First-principles data

CoIrAgCu (space group Pmm2, orthorhombic) by DFT-r2SCAN -> formation energy 0.29 eV atom⁻¹
Hg7STe6 (space group I-4m2, tetragonal) by DFT-PBEsol -> formation energy -0.14 eV atom⁻¹
Ge4SSeTe2 (space group Fmm2) by MS-B86bl (remark: doubtful: it includes the strain energy of another functional's geometry) -> formation energy -0.05 eV atom⁻¹
BaCaAg2As2 (space group P-3m1, trigonal) by PET-OMat-S (machine-learned potential) -> formation energy -0.77 eV atom⁻¹
Ca2ZrSnO6 (space group Pm, monoclinic) by DFT-r2SCAN -> formation energy -2.96 eV atom⁻¹
In2Ga3Sb5 (space group Cm, monoclinic) by DFT-PBEsol -> formation energy -0.09 eV atom⁻¹
Ag2B2S3Se (space group P1), P1 order with 40% unlike pairs by optB88-vdW (remark: doubtful: it includes the strain energy of another functional's geometry) -> formation energy -0.34 eV atom⁻¹
LaMnAl6 (space group P4/mmm), spins ferromagnetic by MS-B86bl (remark: doubtful: it includes the strain energy of another functional's geometry) -> formation energy -0.25 eV atom⁻¹
C6H14AgN4O12 (space group P-1, triclinic) by MACE-MPA-0 (machine-learned potential) (remark: doubtful: it includes the strain energy of another functional's geometry) -> formation energy -0.94 eV atom⁻¹
PbSiO3 (lead(II) metasilicate) (space group Pm-3m, cubic) by DFT-r2SCAN -> formation energy -2.00 eV atom⁻¹; vs expt.: PbSiO3 (phase not stated): formation enthalpy = -1145.7 kJ/mol (298 K)
Cr6InP (space group Pm-3, cubic) by RPA@r²SCAN -> formation energy 0.06 eV atom⁻¹
FeCo4Cu3 (space group Pmmm, orthorhombic) by r²SCAN-L (remark: doubtful: it includes the strain energy of another functional's geometry) -> formation energy 0.12 eV atom⁻¹
ZnPd2In (space group P63/mmc, hexagonal) by GAM -> formation energy -0.31 eV atom⁻¹
stishovite (SiO2) (space group P42/mnm) by DFT-PBEsol -> formation energy -2.82 eV atom⁻¹; vs expt.: formation enthalpy = -874.4 kJ/mol (stishovite, 298 K)
TlSbP2S6 (space group P21, monoclinic) by DFT-r2SCAN -> formation energy -0.41 eV atom⁻¹
KAlO2 (space group P63/mmc) by RPA@r²SCAN -> formation energy -2.69 eV atom⁻¹; vs expt.: KAlO2 (Pbca): formation enthalpy = -1141 kJ/mol (298 K)
Sc3CoIn (space group P63/mmc, hexagonal) by vdW-DF-cx (remark: doubtful: it includes the strain energy of another functional's geometry) -> formation energy -0.35 eV atom⁻¹
CaV2S4 (space group Pnma, orthorhombic) by DFT-PBEsol -> formation energy -1.29 eV atom⁻¹
PtCuAl (space group Imma, orthorhombic) by DFT-PBEsol -> formation energy -0.43 eV atom⁻¹
Be3HgZn3S7 (space group R3m, rhombohedral) by DFT-PBEsol -> formation energy -0.77 eV atom⁻¹
NbRh (space group Pmma, orthorhombic) by TPSS (remark: doubtful: it includes the strain energy of another functional's geometry) -> formation energy -0.40 eV atom⁻¹
Zr4RuSi4 (space group C2/m, monoclinic) by OFR2 (remark: doubtful: it includes the strain energy of another functional's geometry) -> formation energy -0.93 eV atom⁻¹
Ca2RhPt3 (space group R-3m) by revTPSS (remark: doubtful: it includes the strain energy of another functional's geometry) -> formation energy -0.74 eV atom⁻¹
Fe2Co5Ni (space group I4/mmm) by DFT (LDA) -> formation energy 0.01 eV atom⁻¹